Simulation summary

compound, system, method, remark, "segregation energy from its most stable form, off the lattice sites beside an empty Si site, in bulk TiSi2 (negative if bound) (most stable site) [eV]"
C on the Si site at the (101) twin boundary in C54 TiSi2, "one solute atom per 0.80 nm², with a the shortest axis and c the longest", DFT (PBEsol), not checked against measurements; the solute relaxes over 1 Å off that site, -1.52